compound; case; method; remark; D_0 [eV]
gas-phase dissociation Ni(CO)3(SMe2) → Ni(CO)3 + Me2S; -; ωB97M-V//ωB97X-D3(BJ); not checked against measurements; 0.74
gas-phase Pd(PF₃)₂ fragmentation yielding Pd(PF₃) and PF₃; -; PBE0-D3(BJ)//ωB97X-D3(BJ); not checked against measurements; 1.33
gas-phase dissociation Me2S2 → SMe + SMe; parent molecule: dimethyl disulfide; r²SCAN-D4//ωB97X-D3(BJ); not checked against measurements; 2.63
dissociation of GeH₂(SiH₃) into GeH(SiH₃) and H in the gas phase; -; B2GP-PLYP-D3(BJ)//ωB97X-D3(BJ); not checked against measurements; 2.53
the gas-phase dissociation AlMe3(NHMe2) → AlMe2(NHMe2) + CH3; -; B2GP-PLYP-D3(BJ)//ωB97X-D3(BJ); not checked against measurements; 3.62
the gas-phase dissociation ZnPh → Zn + Ph; -; r²SCAN-D4//ωB97X-D3(BJ); not checked against measurements; 1.06
dissociation of TaCl₄I into TaCl₄ and I in the gas phase; -; r²SCAN-D4//ωB97X-D3(BJ); "not checked against measurements; includes a large, rough spin-orbit shift"; 2.27
the gas-phase dissociation FeOCl2 → FeCl2 + O; -; ωB97M-V//ωB97X-D3(BJ); "not checked against measurements; unsure, as CCSD(T) disagrees"; 1.81
gas-phase dissociation MoOCl(NEtMe) → MoCl(NEtMe) + O; -; B2GP-PLYP-D3(BJ)//ωB97X-D3(BJ); "not checked against measurements; a ground state's spin is unsure"; 6.77
dissociation of ZnFBr into ZnF and Br in the gas phase; -; PBE0-D3(BJ)//ωB97X-D3(BJ); not checked against measurements; 3.81
dissociation of InBr₂ into InBr and Br in the gas phase; -; B2GP-PLYP-D3(BJ)//ωB97X-D3(BJ); not checked against measurements; 1.39
dissociation of FCO into CO and F in the gas phase; -; CCSD(T)//ωB97X-D3(BJ); not checked against measurements; 1.41
dissociation of TiClI into TiCl and I in the gas phase; -; PBE0-D3(BJ)//ωB97X-D3(BJ); not checked against measurements; 3.56
the gas-phase dissociation Ta(CF3)F4 → TaF4 + CF3; -; r²SCAN-D4//ωB97X-D3(BJ); not checked against measurements; 2.67
dissociation of ZnCl(NC₄H₈) into Zn(NC₄H₈) and Cl in the gas phase; ligand: pyrrolidino; r²SCAN-D4//ωB97X-D3(BJ); not checked against measurements; 4.50
the gas-phase dissociation RuCl4 → RuCl3 + Cl; -; ωB97M-V//ωB97X-D3(BJ); "not checked against measurements; a ground state's spin is unsure"; 2.39
gas-phase PtCl(CO) fragmentation yielding PtCl and CO; -; ωB97M-V//ωB97X-D3(BJ); not checked against measurements; 2.44
the gas-phase dissociation pyrimidine → C4H3N2 (SMILES [c]1cncnc1) + H; -; ωB97M-V//ωB97X-D3(BJ); not checked against measurements; 4.93
gas-phase dissociation Hguan → CH3CHNC(N(CH3)2)NHCH(CH3)2 + CH3; parent molecule: N,N'-diisopropyl-N'',N''-dimethylguanidine; PBE0-D3(BJ)//ωB97X-D3(BJ); not checked against measurements; 3.06
the gas-phase dissociation InMe(OMe) → In(OMe) + CH3; -; r²SCAN-D4//ωB97X-D3(BJ); not checked against measurements; 0.63
gas-phase dissociation ZnMe2(SMe2) → ZnMe2 + Me2S; -; r²SCAN-D4//ωB97X-D3(BJ); not checked against measurements; 0.26
dissociation of SiCl₃(OH) into SiCl₂(OH) and Cl in the gas phase; -; CCSD(T)//ωB97X-D3(BJ); not checked against measurements; 4.81
gas-phase dissociation GaEtCl2 → GaCl2 + C2H5; -; B2GP-PLYP-D3(BJ)//ωB97X-D3(BJ); not checked against measurements; 3.01
gas-phase dissociation BCl(OMe) → BCl + OCH3; -; CCSD(T)//ωB97X-D3(BJ); not checked against measurements; 4.02